fluorinated (110) face of rutile-phase SnO2 carrying 9.3 fluorine atoms per square nanometer, ligand transfer F* + AlCl(CH3)2 → CH3* + AlFCl(CH3), which hands CH3 to a top Sn atom (originally bonded to 5 O and 1 F), 1.29 nm² supercell | r2SCAN+rVV10 (remark: other bonds change too; sensitive to the slab's thickness) | C-Sn distance at the transition state (a bond that the reaction forms): 2.76 Å | Al-F distance at the transition state (a bond that the reaction forms): 1.75 Å | Al-C distance at the transition state (a bond that the reaction breaks): 2.07 Å | F-Sn distance at the transition state (a bond that the reaction breaks): 2.38 Å | lower bound on the transition state's imaginary frequency: 221 cm-1